First-principles data

Formula  Symmetry  System  Method  Result
Mn₆Fe₃CoNi₂  Cm, No. 8  -  MEAM (force field)  aggregate shear-wave velocity VS 2.519 km s⁻¹; Debye temperature from elastic wave velocities 370.2 K
TiRuP  P-62m  (10-10) surface, 5.4 Å film  r²SCAN  E_surf 2.52 J/m²